[r²SCAN with semicore states] amorphous InGaZnO4 of low density (5.53 g/cm³), O atom (bonded to 1 In, 1 Ga and 2 Zn at 1.82 to 2.47 Å), defect-free, quenched sample 1 (remark: such values missed their lab check; a learned potential made the glass; the sign means little, as η is near 1): C_Q(¹⁷O) = -2.63 MHz